Computed values

LDA gives a slab cut parallel to the (010) plane of TiMo (approx. thickness: 9 Å, orientation: {110} (parent cubic basis), substitution: Cu for outermost Ti) a workfunction of 4.56 eV.
PBE gives a NiAs-type PdTe(112̄0) slab (10.5 Å thick) a mean density of states in a window of roughly ±0.2 eV centred on E_F of 0.570 states/eV per atom.